First-principles data

Crystal & Space group & Case & Theory & Remark & Result \\
\hline
cubic TiRuRhGa & F-43m, #216 & p-type carriers & HSE06+SOC & - & S (900 K, doping 1e+18 cm⁻³) 20 uV/K; S (900 K, doping 1e+19 cm⁻³) 31 uV/K; S (900 K, doping 1e+20 cm⁻³) 96 uV/K \\
W2MoS6 & P3m1 & - & r2SCAN & signs depend on the cell's orientation & second-order non-linear optical coefficient d22 0.11 pm/V \\
tetragonal Sr2RhTaO6 & I4/m, #87 & W-on-Ta substitution (W_Ta) & HSE06 & - & (0/-1) defect level above the top of the valence band 2.54 eV; (0/-1) defect level below the bottom of the conduction band 0.48 eV \\
orthorhombic Fe5Ni6Ir & Immm, #71 & - & r2SCAN & - & V_zz(Ir) 3.13 ×10²¹ V/m²; EFG asymmetry parameter η at the Ir site 0.06; unsigned quadrupole coupling constant (QCC) of Ir 61.8 MHz; highest NQR transition frequency for Ir 30.9 MHz \\
monoclinic TaVSe3 & C2/m, #12 & - & r²SCAN+SOC & - & orbital magnetic moment of tantalum with spins along [0.26 1 −0.48] -0.015 Bohr magnetons; orbital magnetic moment of vanadium with spins along [0.26 1 −0.48] -0.010 Bohr magnetons; orbital magnetic moment of tantalum with spins along [1 −0.54 0.93] -0.007 Bohr magnetons; orbital magnetic moment of vanadium with spins along [1 −0.54 0.93] -0.003 Bohr magnetons \\
VMn4Ga & C2/m & - & r²SCAN+SOC & - & orbital magnetic moment of gallium with spins along [0.03 0 1] -0.002 Bohr magnetons; Ga orbital moment for magnetization along the b axis -0.001 Bohr magnetons \\
cubic ScZrFeIr & F-43m, #216 & - & r2SCAN & - & mean spins by Hirshfeld partitioning (Fe) 1.47 μB \\
tetragonal LaIrZnGe2 & I-4m2, #119 & - & r2SCAN & - & V_zz(Ir) -7.84 ×10²¹ V/m²; EFG asymmetry parameter η at the Ir site 0.00 \\
tetragonal TiMoNi14 & P4/mmm, #123 & - & r2SCAN & - & ρλ along the worst axis 31.3 ×10⁻¹⁶ Ω m²; transport spin polarisation 21 % \\
β-InSe & P63/mmc, #194 & conduction electrons & HSE06+SOC & - & S (600 K, doping 1e+20 cm⁻³) -53 uV/K \\
orthorhombic Hf2Rh5Pt & Pbam, #55 & - & r2SCAN & - & V_zz(Hf) 0.88 ×10²¹ V/m²; EFG asymmetry parameter η at the Hf site 0.03; unsigned quadrupole coupling constant (QCC) of Hf 71.6 MHz; highest NQR transition frequency for Hf 15.3 MHz; V_zz(Pt) -8.62 ×10²¹ V/m²; EFG asymmetry parameter η at the Pt site 0.15 \\
monoclinic TlOsOBr4 & C2/m, #12 & - & r²SCAN+rVV10 & - & EFG asymmetry parameter η at the Tl site 0.17; V_zz(Os) -16.7 ×10²¹ V/m²; EFG asymmetry parameter η at the Os site 0.22; unsigned quadrupole coupling constant (QCC) of Os 348 MHz; highest NQR transition frequency for Os 175 MHz \\
trigonal TiTaFe4 & P-3m1, #164 & - & r²SCAN+SOC & - & orbital moment per Ta atom (M ∥ c) 0.026 Bohr magnetons; Ta orbital moment for magnetization along the a axis 0.020 Bohr magnetons \\
Ca4GeP & P4/mmm & - & r2SCAN & - & total magnetic moment per atom 0.0 μB/atom \\
monoclinic Ag2FeSbO6 & P21/c, #14 & - & r²SCAN+U & - & modulus of the Ag atomic spin moment with SO coupling 0.38 Bohr magnetons; modulus of the Fe atomic spin moment with SO coupling 3.98 Bohr magnetons \\
Rh3Se8/6H-SiC(0001) Schottky contact & - & - & r²SCAN with HSE06 band edges & this method failed its lab check & n-type SBH 0.42 eV; p-type SBH 2.49 eV \\
amorphous Ta28.57O71.43 & - & Co interstitial defect (Co_i), site average & HSE06 & this method failed its lab check; a learned potential made the glass; only 3 of 6 sites gave a value & effective U for charge state +1 0.74 eV \\
monoclinic CuAuTeSe3 & P21/m, #11 & conduction electrons & HSE06+SOC & - & S (900 K, doping 1e+21 cm⁻³) -69 uV/K \\
D023 HfAl3 & - & p-type carriers & r²SCAN+SOC & The undoped crystal's own electrons and holes change the coefficient by 10 μV/K or more up to 10²¹ per cm³ at 300 K, up to 10²¹ at 600 K and up to 10²¹ at 900 K, and the second set's often at heavier doping and lower temperature too. Those values, of which some even have their sign reversed, hang on the overlap, and on giving electrons and holes the same relaxation time & S (600 K, doping 1e+18 cm⁻³) -1 uV/K; S (600 K, doping 1e+19 cm⁻³) -1 uV/K; S (600 K, doping 1e+20 cm⁻³) -1 uV/K \\
tetragonal Sr2MgGa2 & P4/mbm, #127 & - & r2SCAN & - & ρλ along the worst axis 21.8 ×10⁻¹⁶ Ω m²; transport spin polarisation 5 % \\
orthorhombic Ti2RhIr & Cmcm, #63 & 193Ir Mössbauer spectrum & r2SCAN & - & quadrupolar splitting for Ir -1.72 mm/s; V_zz(Ir) -9.89 ×10²¹ V/m²; EFG asymmetry parameter η at the Ir site 0.91 \\
NiPt5Bi & P4/mmm & - & r2SCAN & - & total magnetic moment per atom 0.0 μB/atom \\
orthorhombic TaPt2Cu & Pmmn, #59 & - & r2SCAN & - & EFG asymmetry parameter η at the Ta site 0.10; V_zz(Pt) 5.64 ×10²¹ V/m²; EFG asymmetry parameter η at the Pt site 0.34 \\
tetragonal ZnTa2O6 & P42/mnm, #136 & W-on-Ta substitution (W_Ta), at the allowed chemical potentials that minimize its formation energy & r²SCAN with HSE06 band edges & - & defect formation energy at the valence band maximum (q = +1) -2.75 eV; defect formation energy at the valence band maximum (q = 0) 0.62 eV; defect formation energy at the valence band maximum (q = -1) 4.23 eV; defect formation energy at the valence band maximum (q = -2) 8.15 eV; defect formation energy at the valence band maximum (q = -3) 12.45 eV \\
Bi3SbTe6 & R-3m & electrons & HSE06+SOC & - & S (900 K, doping 1e+18 cm⁻³) 8 uV/K; S (900 K, doping 1e+19 cm⁻³) -19 uV/K \\
orthorhombic VRhIrPt & Pmmm, #47 & - & r2SCAN & - & spin-wave stiffness coefficient 1530 meV Å²; micromagnetic exchange constant 6.3 pJ/m \\
hexagonal BaPt4B & P6/mmm, #191 & - & r2SCAN & - & V_zz(B) -0.21 ×10²¹ V/m²; unsigned quadrupole coupling constant (QCC) of B 0.209 MHz; highest NQR transition frequency for B 0.104 MHz \\
tetragonal KNaLaNbO5 & P4/nmm, #129 & W-on-Nb substitution (W_Nb) & r²SCAN with HSE06 band edges & - & (+1/0) defect level above the top of the valence band 4.23 eV; (+1/0) defect level below the bottom of the conduction band 0.84 eV; (0/-1) defect level above the top of the valence band 4.96 eV; (0/-1) defect level below the bottom of the conduction band 0.11 eV \\
orthorhombic Ca2Au3Al4Ge2 & Cmmm, #65 & - & r2SCAN & - & EFG asymmetry parameter η at the Ge site 0.24 \\
monoclinic Hg2VO3(PO4) & Cm, #8 & - & r2SCAN & - & V_zz(Hg) 19.5 ×10²¹ V/m²; EFG asymmetry parameter η at the Hg site 0.51; unsigned quadrupole coupling constant (QCC) of Hg 182 MHz; highest NQR transition frequency for Hg 94.9 MHz \\
tetragonal AgCuZnSiTe4 & I-4, #82 & Cr-on-Zn substitution (Cr_Zn) & HSE06 & - & (0/-1) defect level above the top of the valence band 0.69 eV; (0/-1) defect level below the bottom of the conduction band 0.29 eV \\
monoclinic Sr2(CN2)Cl2 & C2/m, #12 & Co-on-Sr substitution (Co_Sr) & r²SCAN with HSE06 band edges & further charges may be stable & number of singly occupied orbitals in the -3 charge state 2 \\